Computed values

Within r2SCAN + spin-orbit coupling, TaBa2O3N in Immm is found to have a r²SCAN energy gap with spin-orbit interaction of 1.12 eV.
AcZnAsO in P4/nmm was studied in r2SCAN + spin-orbit coupling, where its r²SCAN energy gap with spin-orbit interaction equals 0.56 eV.
Cs4BaP6O18 in P31c was studied in r2SCAN + spin-orbit coupling, where its r²SCAN energy gap with spin-orbit interaction equals 5.92 eV.
Within r2SCAN + spin-orbit coupling, PbNaCsO3 in Cmcm is found to have a r²SCAN energy gap with spin-orbit interaction of 1.39 eV.
K2CAsPO7 in P21/m was studied in r2SCAN + spin-orbit coupling, where its r²SCAN energy gap with spin-orbit interaction equals 4.80 eV.
Within r2SCAN + spin-orbit coupling, struvite-type TlMgPO4·6H2O is found to have a r²SCAN energy gap with spin-orbit interaction of 4.72 eV.
LaCeTaN4 in Cmcm was studied in r2SCAN + spin-orbit coupling, where its r²SCAN energy gap with spin-orbit interaction equals 0.43 eV.
InTa3(PO4)6 in Pc was studied in r2SCAN + spin-orbit coupling, where its r²SCAN energy gap with spin-orbit interaction equals 4.22 eV.
K6Br3Cl2F in C2/m was studied in r2SCAN + spin-orbit coupling, where its r²SCAN energy gap with spin-orbit interaction equals 4.94 eV.
Rb3Ba2PaS6 in C2/m was studied in r2SCAN + spin-orbit coupling, where its r²SCAN energy gap with spin-orbit interaction equals 2.19 eV.
Within r2SCAN + spin-orbit coupling, C24H20Cl2N4 in P-1 is found to have a r²SCAN energy gap with spin-orbit interaction of 2.54 eV.
Within r2SCAN + spin-orbit coupling, Zn2GeS4 in I-42m is found to have a r²SCAN energy gap with spin-orbit interaction of 2.94 eV.